Simulation summary

Task: estimate the B3LYP-D4/C-PCM with no outer waters result for the water-solvated [Fe(H3SiO4)2(H2O)4] complex (octahedral, quintet, ligand bound by 2 O, protonated at O ×6; ligand, in any protonation state: silicate).
Answer: d_min(Fe–O_ligand) 1.988 Å, longest Fe–O ligand donor-atom distance 2.136 Å, length of the shortest Fe–OH₂ bond 2.199 Å and largest Fe–O_w bond distance 2.330 Å